orthorhombic LaCuSnTeSe2 [Cmcm] was studied in r²SCAN+rVV10, where its average Bader volume per La atom equals 22.0 Å^3, its average Bader volume per Cu atom equals 15.1 Å^3, its average Bader volume per Sn atom equals 24.9 Å^3, its average Bader volume per Te atom equals 37.6 Å^3 and its average Bader volume per Se atom equals 32.7 Å^3.
Within r²SCAN, IrSi64 [R-3m] is found to have an average Bader volume per Ir atom of 23.4 Å^3 and an average Bader volume per Si atom of 20.0 Å^3.
tetragonal Ca2Ag3Zn4In [P-4m2] was studied in r²SCAN, where its average Bader volume per Ca atom equals 15.1 Å^3, its average Bader volume per Ag atom equals 25.2 Å^3, its average Bader volume per Zn atom equals 19.3 Å^3 and its average Bader volume per In atom equals 24.1 Å^3.
Within r²SCAN, hexagonal Ce3Ni13B2 [P6/mmm] is found to have an average Bader volume per Ce atom of 17.9 Å^3, an average Bader volume per Ni atom of 12.3 Å^3 and an average Bader volume per B atom of 7.6 Å^3.
Within r²SCAN, β-IrSn4 is found to have an average Bader volume per Ir atom of 23.1 Å^3 and an average Bader volume per Sn atom of 23.2 Å^3.
orthorhombic CuMnGeS4 [Imma] was studied in r²SCAN, where its average Bader volume per Cu atom equals 13.7 Å^3, its average Bader volume per Mn atom equals 9.8 Å^3, its average Bader volume per Ge atom equals 11.4 Å^3 and its average Bader volume per S atom equals 22.3 Å^3.
Within r²SCAN, monoclinic BaCu2Sn2 [C2/m] is found to have an average Bader volume per Ba atom of 28.0 Å^3, an average Bader volume per Cu atom of 17.2 Å^3 and an average Bader volume per Sn atom of 30.0 Å^3.
YCo4Al [P-6m2] was studied in r²SCAN, where its average Bader volume per Y atom equals 14.7 Å^3, its average Bader volume per Co atom equals 15.8 Å^3 and its average Bader volume per Al atom equals 7.7 Å^3.
Within r²SCAN, VO(PO4) [C2/c] is found to have an average Bader volume per V atom of 6.1 Å^3, an average Bader volume per P atom of 2.7 Å^3 and an average Bader volume per O atom of 13.9 Å^3.
Within r²SCAN, Ti5Ga2Te2 [Cmce] is found to have an average Bader volume per Ti atom of 12.2 Å^3, an average Bader volume per Ga atom of 21.5 Å^3 and an average Bader volume per Te atom of 30.4 Å^3.
Within r²SCAN, tetragonal Ca2Cu3Ga5 [P-4m2] is found to have an average Bader volume per Ca atom of 14.1 Å^3, an average Bader volume per Cu atom of 17.2 Å^3 and an average Bader volume per Ga atom of 20.3 Å^3.
Within r²SCAN, orthorhombic EuNi2Ga3 [Cmcm] is found to have an average Bader volume per Eu atom of 20.1 Å^3, an average Bader volume per Ni atom of 14.3 Å^3 and an average Bader volume per Ga atom of 16.6 Å^3.